First-principles data

a-Ga2O3, Ga atom (neighbours O at 1.86, 1.88 and 1.89 Å; nearest metal Ga at 2.92 Å; 1.85 Å from the defect) with the most spin in its sphere at an O vacancy (charge +1; the missing O was bonded to 3 Ga; nearest metals Ga at 1.8 Å, Ga at 1.8 Å, Ga at 1.9 Å, Ga at 3.4 Å and Ga at 3.5 Å) by r²SCAN (remark: a learned potential made the glass; this form is never the stable one in HSE06) -> site-projected s spin magnetisation (PAW sphere) 0.129 electrons, p-projected spin density integrated over the atomic PAW sphere 0.118 electrons, d component of the site-projected spin magnetisation (PAW sphere) 0.006 electrons
SiH4(ads) → SiH3(ads) + H(ads) on TiSi2(111) (C54 phase, Si termination, Br precoverage 8.8 nm⁻²), supercell area of 1.36 nm² by harmonic transition-state theory on optB88-vdW//rev-vdW-DF2 (remark: the same calculation in rev-vdW-DF2 missed its lab check on clean surfaces' barriers; the surface itself rearranges; the layer rearranges into a lower form than its reference; the layer has a lower arrangement that the search missed; the barrier may be too high, as the path starts above the reactants' lowest state; counts from the reactant's rearranged layer; the top may be too high, as its layer is in a higher form than the reactant's; the search may have missed a lower arrangement of the layer; may include a further rebuilding of the surface; the layer is metastable) -> log10 k_fwd (s⁻¹) at 200 °C -4.7, log10 k_fwd (s⁻¹) at 300 °C -2.1, log10 k_fwd (s⁻¹) at 400 °C -0.2
gas-phase reaction SeEt2 → SeHEt + C2H4 by transition-state theory on r2SCAN-D4//PBE0-D3(BJ) (remark: not checked against measurements) -> log10 of the first-order rate coefficient at the high-pressure limit, in s⁻¹, at 200 °C -11.6, log10 of the first-order rate coefficient at the high-pressure limit, in s⁻¹, at 300 °C -7.1, log10 of the first-order rate coefficient at the high-pressure limit, in s⁻¹, at 400 °C -3.9
a-SiO2 with one OH per six Si and one extra La atom, average of the lowest-energy sites of the cells by r²SCAN (remark: not checked against measurements; the glass is a bond-switching model) -> transition level (3+/+) above E_v 1.58 eV, donor level (+/0) above E_v 5.71 eV
pristine am-InGaZnO4 surface, reacted MoO2Cl2 (split into ClMoO2 (on Ga and O) and Cl (on Zn)), adsorbed at a surface density of 0.86 × 10¹⁴ per cm² by r2SCAN on r2SCAN+rVV10 geometries (remark: one small patch, and a learned potential made the glass; other products may be lower) -> adsorbate-induced vacuum level shift relative to the adsorbate-free surface -0.03 eV
CCHCHCHCHC* + O* → CCHCHCCHC* + OH* on Ru(0001) by harmonic transition-state theory on RPBE//rev-vdW-DF2 -> log10 of the forward rate constant in s⁻¹ at 200 °C, per site at unit coverages 0.0, log10 of the forward rate constant in s⁻¹ at 300 °C, per site at unit coverages 2.4, log10 of the forward rate constant in s⁻¹ at 400 °C, per site at unit coverages 4.2, log10 of the site-normalized backward rate constant in s⁻¹ at unit coverages, 300 °C 5.4
an extra K atom in hydrogenated amorphous silicon carbonitride (SiCN:H) with 21% H, charge 0, mean over cells by r²SCAN (remark: the glass is a bond-switching model; charge or spin leaves the guest in some cells) -> Bader charge on the potassium (K) atom at the migration transition state 0.79 e, M_tot (migration transition state) 1 Bohr magnetons, K nearest-neighbor distance at the top of the migration barrier 2.07 Å, strain energy of the glass at the transition state of migration 2.16 eV
gas-phase reaction BaCp2 + H2O → BaCp(OH) + CpH by CCSD(T)//PBE0-D3(BJ) (remark: not checked against measurements; the saddle lies below the separated products; the barrier from the reactants' complex may be much higher) -> enthalpy of activation at 298 K (one step, relative to separated reactants) 27.1 kJ/mol
bare Cu(111), MoO2Br2 adsorbed, 0.88 nm² cell, gas at 10 Pa by transition-state theory on rev-vdW-DF2//r2SCAN+rVV10 (remark: this method missed its lab check on desorption) -> log10(θ) at adsorption-desorption equilibrium for the intact molecule, 250 °C, reactions ignored -3.4
w-AlN:In with In at 33.3% of cation sites, (0001) film, +1% biaxial strain, Al32In16N48 SQS cell, homogeneous polarization switching via the h-BN-like structure by LDA (remark: not checked against measurements) -> energy barrier for polarization reversal 444.7 meV per formula unit, ΔE(reversed − initial), same dopant site occupancy -0.2 meV per formula unit, spontaneous polarization P_s (half the switched charge along c) 123.1 μC cm⁻²
orthorhombic (Pca2_1) Hf0.5Zr0.5O2(111) ferroelectric capacitor with Ru(0001) electrodes at zero bias, 6 cation planes thick, ordered alloy, hcp Ru strained to fit the film, abrupt single-domain model, polarization counted from cubic fluorite, polarized from bottom to top, with one added O atom in the top electrode, one per 45 Å², neutral cell, planes counted from the interface that the polarization points away from by r2SCAN+rVV10 (remark: not checked against measurements) -> layer-resolved out-of-plane cation–anion polar shift (cation layer 1) 0.15 Å, layer-resolved out-of-plane cation–anion polar shift (cation layer 2) 0.18 Å, layer-resolved out-of-plane cation–anion polar shift (cation layer 3) 0.18 Å, layer-resolved out-of-plane cation–anion polar shift (cation layer 4) 0.18 Å, layer-resolved out-of-plane cation–anion polar shift (cation layer 5) 0.17 Å, layer-resolved out-of-plane cation–anion polar shift (cation layer 6) 0.22 Å
gaseous FeCl, name: iron monochloride by ωB97M-V//ωB97X-D3(BJ) -> weight of Fe-centered 4s orbitals in the relaxed anion's excess-electron orbital 70 %, weight of Fe-centered 3d orbitals in the relaxed anion's excess-electron orbital 23 %, residual weight of the relaxed anion's extra-electron orbital after projecting out the occupied free-atom shells 5 %, rms radius of the added electron's orbital at the anion equilibrium geometry 1.9 Å
CH3N* → CH3* + N* on ε-TaN(10-11) (N-terminated) by harmonic transition-state theory on RPBE//rev-vdW-DF2 -> log10 k_fwd (s⁻¹) at 200 °C -2.0, log10 k_fwd (s⁻¹) at 300 °C 0.7, log10 k_fwd (s⁻¹) at 400 °C 2.5, log10 of the site-normalized backward rate constant in s⁻¹ at unit coverages, 300 °C -3.8
YF3(010) facet, reaction Y(CH3)* + F* + CH4(g) → Y(CH3)2* + HF(g) at a top Y atom (originally bonded to 8 F), 1.66 nm² supercell by HSE06-D3(BJ)//r2SCAN+rVV10 (remark: not checked against measurements) -> ligand-uptake reaction energy 2.86 eV
anatase cell of 8 TiO2 units in which beryllium replaces 1 of the titanium atoms and 1 oxygen atom is missing, relaxed to zero stress, lowest-energy configuration sampled, SG P1 by HSE06 on r2SCAN+rVV10 geometries (remark: not checked against measurements) -> calculated E_g 4.11 eV
SiC [F-43m], recoiling C atom, bonded to 4 Si, 184-atom cell at 0 K, kicked along [0.32 -0.48 1], 26° from pointing at a bonded neighbour, on a line that passes 0.8 Å from the Si atom 1.7 Å ahead, one trajectory after a recoil of 39.1 eV by r²SCAN (remark: not checked against measurements) -> stored defect energy after relaxation 11.66 eV
OH-terminated amorphous TiO2 (4.1 OH nm⁻²), reaction O-H* + Hf(MeCp)2Me(OMe) → O-Hf(MeCp)2(OMe)* + CH4 (Hf(MeCp)2Me(OMe) = methoxo(methyl)bis(methylcyclopentadienyl)hafnium), 1.46 nm² surface unit cell, gas-phase pressure of 10 Pa by transition-state theory on ωB97M-V//r2SCAN+rVV10 (remark: r2SCAN+rVV10 missed its lab check on sticking probabilities; one patch of a glass that a learned potential made) -> log₁₀ of the net reaction rate per surface site (s⁻¹) at 150 °C, side reactions ignored 4.1, log₁₀ of the net reaction rate per surface site (s⁻¹) at 250 °C, side reactions ignored 4.1, log₁₀ of the net reaction rate per surface site (s⁻¹) at 350 °C, side reactions ignored 3.8, log₁₀ of the net reaction rate per surface site (s⁻¹) at 450 °C, side reactions ignored 2.9
gas-phase reaction WOCl4(AsH3) → WOCl4 + AsH3 by PBE0-D3(BJ) (remark: this method missed its lab check) -> bond-breaking enthalpy at 298 K 34.7 kJ/mol, ΔS_rxn at 298 K and 1 bar 147 J/(mol K)
amorphous In-Ga-Zn-O (In:Ga:Zn = 2:1:2), Zn atom (bonded to 4 O; 3.10 Å from the defect) at an O vacancy holding one H (charge +1; as H on metal; the missing O was bonded to 2 In and 2 Zn; nearest metals In at 2.1 Å, In at 2.3 Å, Zn at 2.5 Å, Zn at 3.1 Å and In at 3.7 Å) by LAK on r2SCAN geometries (remark: such values missed their lab check; a learned potential made the glass) -> nuclear quadrupole coupling constant C_Q of ⁶⁷Zn 26.5 MHz
amorphous Al2O3 MIM capacitor with W(110) electrodes, O atom (bonded to 3 Al at 1.78 to 1.88 Å; 5.2 Å into the amorphous Al2O3 from the electrode's outer plane) in a stack by PBEsol ΔSCF on r2SCAN geometries (remark: atoms' shifts narrowly missed their lab check; one small model of the interface; the stack has a lower, rebuilt form; the oxide's binding energies are probably too high) -> O 1s core-electron binding energy (CEBE) from the Fermi level, with one-line calibration to experiment 532.55 eV
amorphous Ga-Zn oxide (Ga:Zn = 1:2), Ga atom (bonded to 4 O; to 5 O without the defect; 3.78 Å from the defect) at an O vacancy holding two H (charge 0; as two H on metals; the missing O was bonded to 2 Ga and 1 Zn; nearest metals Ga at 1.8 Å, Zn at 2.0 Å, Zn at 2.5 Å, Zn at 2.6 Å and Zn at 3.5 Å) by LAK on r2SCAN geometries (remark: such values missed their lab check; a learned potential made the glass; includes a lasting rearrangement of the glass) -> nuclear quadrupole coupling constant C_Q of ⁷¹Ga 13.2 MHz
C2H4 adsorbed on Al-terminated γ-TiAl(110) by rev-vdW-DF2 -> ΔZPVE on adsorption -0.01 eV, adsorbate net charge from Bader charge analysis -1.49 e, work function shift on adsorption at 1 adsorbate per 1.37 nm² -0.35 eV, maximum harmonic vibrational wavenumber of the adsorbate 2991 cm⁻¹
rock-salt TaC [Fm-3m] by r2SCAN + SOC (remark: not checked against measurements) -> square of the Drude plasma energy, (ħω_p)² 70.6 eV²
the gas-phase abstraction Ir(acac)(cod) + OH → Ir(cyclo[CH2CH2CHCHCH2CHCHCH])(acac) + H2O, acac: acetylacetonate, cod: 1,5-cyclooctadiene by ωB97X-D3(BJ) -> Δ_rS(298 K, 1 bar) 21.0 J/(mol K), reaction zero-point energy change ΔE_ZPE -3.9 kJ/mol